rhombohedral LiFeF6 (R-3), +3.6% shear strain between [0001] and [11-20] by MS-PBEl → net spin moment 0.38 μB per atom
rhombohedral B4PSb3 (R3m) by PET-OMAD-S (machine-learned potential) → V/N 16.2 Å³ per atom
BeZnGe2As4 (I-4) by GGA-PBEsol → C13 49.75 GPa, C33 117.0 GPa, C44 58.29 GPa, polycrystalline Poisson's ratio ν (Hill average) 0.235, longitudinal sound speed in the polycrystalline material 5.088 km s⁻¹, S-wave velocity of the polycrystalline material 2.994 km s⁻¹
monoclinic CuNbO3 (C2/m), +2% biaxial strain in the (001) plane, other dimensions held by HSE (remark: without LO-TO splitting) → top zone-centre optical mode 924 cm-1
monoclinic Sn5Se3Te2 (C2/m) by GAM (remark: doubtful: it includes the strain energy of another functional's geometry) → ΔEf -0.20 eV/atom
Cd3Sn3BiAs2Sb3 (Cm) by r²SCAN → ΔEf -0.07 eV/atom
tetragonal HfTiGe2O8 (I-4), at 4 GPa by TPSSh → theoretical bandgap 3.77 eV
orthorhombic TiLiB (Cmcm) by r2SCAN+SOC → ΔEf -0.38 eV/atom
tetragonal WRhPtNi (I-4m2) by GGA-PBEsol → C13 237.7 GPa, C33 464.3 GPa, C44 170.6 GPa, isotropically averaged Drude plasma energy 4.970 eV, ħω_p,ab 4.830 eV, Drude plasma frequency for light polarized along c 5.237 eV
SrMgZn2 (R-3m) by GGA-PBEsol → ρ(300 K) 19.6 uOhm cm
monoclinic Ba2N2F (C2/c), -1% biaxial strain in the (001) plane by GGA-PBEsol → near-Fermi-level density of states (DOS, window half-width ≈ 0.2 eV) 0.367 states/eV per atom, E(ε) − E(0) 0.876 meV atom⁻¹, average in-plane stress (tensile positive) -0.842 GPa
monoclinic MoW3O12 (Pm), -0.8% biaxial strain in the (001) plane by HLE17 → theoretical smallest direct gap 1.630 eV